Calculated properties

Compound; System; Theory; Remark; Vertical PL energy, valence band hole captured by the defect at q = 0 [eV]
β-Ga2O3; vacancy-Ti pair (Va_O–Ti_Ga), on the Ga site with 6 O neighbours at a mean 2.00 Å and the O site with 3 Ga neighbours at a mean 1.87 Å, net spin 0 μB at charge +1 and 1 μB at charge 0; r²SCAN; "the pair isn't bound at some charges; the host also self-traps holes; such energies were too low in their lab check"; 1.72